Simulation summary

Pt(111) + 5.6 Cl nm⁻² (terrace), etch step *PtCl + *Cl → PtCl2(g) (the Pt is an adatom, and takes Cl from the terrace), periodic surface cell, 1.07 nm² in area by transition-state theory on r2SCAN+rVV10 (remark: not checked against measurements; its electronic state is in doubt; the products lie above the transition state; the saddle may be that of another motion) => log10[k(25 °C)/s⁻¹] for crossing the barrier 11.2, log10[k(250 °C)/s⁻¹] for crossing the barrier 11.9, log10[k(600 °C)/s⁻¹] for crossing the barrier 12.2
dimerized Si0.5Ge0.5(100) with OH at the Si end and H at the Ge end of each dimer, on alternating sides of the row, etch step (*Ge)2(*GeH)Si(OH) + HF(g) + HF(g) → (*Ge)2(*GeH)SiF + HF(g) + H2O(g) (HF replacing OH, with a second HF as the proton's relay), attack on the 1.66 Å bond of the Si with pre-reaction bonds to O (1.66 Å) and Ge (2.39, 2.39, 2.46 Å), in a cell of 1.22 nm² by transition-state theory on HSE06-D3(BJ)//r2SCAN+rVV10 with a CCSD(T) cluster correction (remark: r2SCAN+rVV10 missed its lab check on barriers; one random arrangement of the alloy) => base-10 logarithm of the first-order rate constant in s⁻¹ for reaction of the adsorbed reactant at 25 °C -4.8, base-10 logarithm of the first-order rate constant in s⁻¹ for reaction of the adsorbed reactant at 250 °C 2.3, base-10 logarithm of the first-order rate constant in s⁻¹ for reaction of the adsorbed reactant at 600 °C 6.0
H-terminated Ge(110), reaction H* + H* → H2(g) (recombinative desorption) at two bonded surface atoms (Ge-H and Ge-H), slab model with a 1.36 nm² lateral cell by transition-state theory on rev-vdW-DF2//r2SCAN+rVV10 (remark: r2SCAN+rVV10 missed its lab check on barriers) => lg(k/s⁻¹) at 300 °C -4.3, lg(k/s⁻¹) at 400 °C -1.6, lg(k/s⁻¹) at 500 °C 0.4
otherwise Cl-saturated Si(001)(2×1), reaction SiH2Cl2(g) → SiH2Cl* + Cl* (dissociative adsorption) at the two atoms of one dimer (bare Si and bare Si), slab model with a 2.36 nm² lateral cell by transition-state theory on HSE06-D3(BJ)//r2SCAN+rVV10 with a CCSD(T) cluster correction (remark: r2SCAN+rVV10 missed its lab check on barriers) => log₁₀ of the first-order rate constant for reaction from the adsorbed state, in s⁻¹, at 800 °C 11.2, log₁₀ of the first-order rate constant for reaction from the adsorbed state, in s⁻¹, at 1000 °C 11.4
clean strained Si(001)-(2×1), ε∥ = −1.5%, reaction Sn (adatom) + Si (top layer) → Sn (top layer) + Si (adatom) (an adatom's exchange into the top layer), slab model with a 2.29 nm² lateral cell by transition-state theory on RPBE//r2SCAN+rVV10 (remark: not checked against measurements; a bare dimer is flat rather than buckled in some state; a spin crossing wasn't calculated; its electronic state is in doubt) => log k (base 10, s⁻¹) relative to an intermediate as the starting state, T = 400 °C 5.0, log k (base 10, s⁻¹) relative to an intermediate as the starting state, T = 600 °C 6.8, log k (base 10, s⁻¹) relative to an intermediate as the starting state, T = 800 °C 8.0, log k (base 10, s⁻¹) relative to an intermediate as the starting state, T = 1000 °C 8.8
bare a-HfO2, etch step Cl2(g) → Cl (on 1 Hf and 1 O) + Cl (on 1 Hf) (Cl2 breaking its Cl-Cl bond), periodic surface cell, 1.19 nm² in area by transition-state theory on rev-vdW-DF2//r2SCAN+rVV10 (remark: not checked against measurements; one patch of a glass that a learned potential made) => log10 of the first-order rate constant in s⁻¹ for reaction of the adsorbed reactant at 25 °C 10.7, log10 of the first-order rate constant in s⁻¹ for reaction of the adsorbed reactant at 250 °C 11.3, log10 of the first-order rate constant in s⁻¹ for reaction of the adsorbed reactant at 600 °C 11.6
AlN(10-10) with full NH2 coverage of the surface Al sites and full H coverage of the surface N sites (one per site), reaction N-H* + N-AlMeCl* → (N)2AlCl* + CH4 (later ligand exchange; following N-H* + AlMe2Cl → N-AlMeCl* + CH4; the grafted Al is bonded to one N and one NH2 of the surface), slab model with a 0.93 nm² lateral cell by transition-state theory on r2SCAN+rVV10 (remark: this method missed its lab check on barriers; may be largely strain) => lg(k/s⁻¹) at 100 °C -7.8, lg(k/s⁻¹) at 200 °C -3.4, lg(k/s⁻¹) at 300 °C -0.6, lg(k/s⁻¹) at 400 °C 1.4
hydroxylated α-cristobalite SiO2(101) with 4.9 single silanols per nm², reaction O-Mg(C5H5)* + H2O → O-Mg(OH)* + CpH (co-reactant's ligand exchange; following O-H* + MgCp2 → O-Mg(C5H5)* + CpH; the grafted Mg is bonded to one O and one OH of the surface), slab model with a 1.63 nm² lateral cell by transition-state theory on RPBE//r2SCAN+rVV10 (remark: r2SCAN+rVV10 missed its lab check on barriers; the products lie above the transition state) => log₁₀ of the first-order rate constant for reaction from the adsorbed state, in s⁻¹, at 400 °C 10.4
bare (0001)-oriented α-Al2O3 substrate, reaction H2S → SH* + H* (dissociative adsorption), slab model with a 1.37 nm² lateral cell by transition-state theory on ωB97M-V//r2SCAN+rVV10 (remark: r2SCAN+rVV10 missed its lab check on barriers) => log₁₀ of the first-order rate constant for reaction from the adsorbed state, in s⁻¹, at 100 °C 10.4, log₁₀ of the first-order rate constant for reaction from the adsorbed state, in s⁻¹, at 200 °C 10.7, log₁₀ of the first-order rate constant for reaction from the adsorbed state, in s⁻¹, at 300 °C 10.9, log₁₀ of the first-order rate constant for reaction from the adsorbed state, in s⁻¹, at 400 °C 11.1
β-Si3N4(0001) with 6.0 surface NH2 and 6.0 surface NH species per square nanometre, reaction N-H* + Ti(OiPr)4 → N-Ti(OiPr)3* + iPrOH (first ligand exchange), slab model with a 1.50 nm² lateral cell by transition-state theory on rev-vdW-DF2//r2SCAN+rVV10 (remark: r2SCAN+rVV10 missed its lab check on barriers; the products lie above the transition state) => log₁₀ of the first-order rate constant for reaction from the adsorbed state, in s⁻¹, at 100 °C 4.1, log₁₀ of the first-order rate constant for reaction from the adsorbed state, in s⁻¹, at 200 °C 5.9, log₁₀ of the first-order rate constant for reaction from the adsorbed state, in s⁻¹, at 300 °C 7.1, log₁₀ of the first-order rate constant for reaction from the adsorbed state, in s⁻¹, at 400 °C 7.9
clean GaAs (110) facet, reaction Mg(C5H5)2(g) → MgC5H5* + C5H5* (dissociative adsorption; MgC5H5 goes to the Ga atom and C5H5 to the As atom) at two top atoms that surface each other across a trough (bare Ga and bare As), slab model with a 1.35 nm² lateral cell by transition-state theory on HSE06-D3(BJ)//r2SCAN+rVV10 (remark: r2SCAN+rVV10 missed its lab check on barriers; a lower path may exist) => log k (base 10, s⁻¹) relative to an intermediate as the starting state, T = 400 °C -5.7, log k (base 10, s⁻¹) relative to an intermediate as the starting state, T = 550 °C -2.2, log k (base 10, s⁻¹) relative to an intermediate as the starting state, T = 700 °C 0.2
bare In0.5Ga0.5As(110) slab, etch step HF(g) → F (on 1 In) + H (on 1 As) (HF splitting its H-F bond, starting over In and As), simulation box with 1.46 nm² in-plane area by transition-state theory on r2SCAN+rVV10 (remark: not checked against measurements; the alloy is an ordered stand-in) => base-10 logarithm of the first-order rate constant in s⁻¹ for reaction of the adsorbed reactant at 25 °C 8.2, base-10 logarithm of the first-order rate constant in s⁻¹ for reaction of the adsorbed reactant at 250 °C 10.0, base-10 logarithm of the first-order rate constant in s⁻¹ for reaction of the adsorbed reactant at 600 °C 11.0
hydroxylated (111) surface of bixbyite-type In2O3, bearing 3.4 bridging OH groups per square nanometre, reaction O-H* + MoO2Cl2 → O-MoO2Cl* + HCl (first ligand exchange), slab model with a 1.78 nm² lateral cell by transition-state theory on r2SCAN+rVV10 (remark: this method missed its lab check on barriers; a more strongly bound state lies off this path; the products lie above the transition state) => log₁₀ of the first-order rate constant for reaction from the adsorbed state, in s⁻¹, at 100 °C 4.6, log₁₀ of the first-order rate constant for reaction from the adsorbed state, in s⁻¹, at 200 °C 6.3, log₁₀ of the first-order rate constant for reaction from the adsorbed state, in s⁻¹, at 300 °C 7.5, log₁₀ of the first-order rate constant for reaction from the adsorbed state, in s⁻¹, at 400 °C 8.3
otherwise clean Ge(001)-(2×1) with the first atom dimerised to one B atom, reaction Cl* + H* → HCl(g) (recombinative desorption) at neighbouring atoms of two dimers in one row (Ge-Cl and Ge-H), slab model with a 2.56 nm² lateral cell by transition-state theory on rev-vdW-DF2//r2SCAN+rVV10 (remark: r2SCAN+rVV10 missed its lab check on barriers; the products lie above the transition state) => lg(k/s⁻¹) at 300 °C 1.6, lg(k/s⁻¹) at 400 °C 3.3, lg(k/s⁻¹) at 500 °C 4.6
4H-SiC(000-1) with H on all other sites, reaction Cl* + H* → HCl(g) (recombinative desorption) at two neighbouring top atoms (C-Cl and C-H), slab model with a 0.98 nm² lateral cell by transition-state theory on HSE06-D3(BJ)//r2SCAN+rVV10 (remark: r2SCAN+rVV10 missed its lab check on barriers; its electronic state is in doubt; the products lie above the transition state; the saddle may be that of another motion) => lg(k/s⁻¹) at 1100 °C 3.1, lg(k/s⁻¹) at 1350 °C 5.1, lg(k/s⁻¹) at 1600 °C 6.6
hydroxylated wurtzite ZnO(0001), with 5.6 bridging OH per nm², reaction O-H* + GaMe3 → O-GaMe2* + CH4 (first ligand exchange), 1.08 nm² cell by transition-state theory on rev-vdW-DF2//r2SCAN+rVV10 (remark: r2SCAN+rVV10 missed its lab check on barriers; a more strongly bound state lies off this path; the polar slab has an unscreened field) => log₁₀ of the first-order rate constant for reaction from the adsorbed state, in s⁻¹, at 100 °C 1.3, log₁₀ of the first-order rate constant for reaction from the adsorbed state, in s⁻¹, at 200 °C 3.6, log₁₀ of the first-order rate constant for reaction from the adsorbed state, in s⁻¹, at 300 °C 5.2, log₁₀ of the first-order rate constant for reaction from the adsorbed state, in s⁻¹, at 400 °C 6.3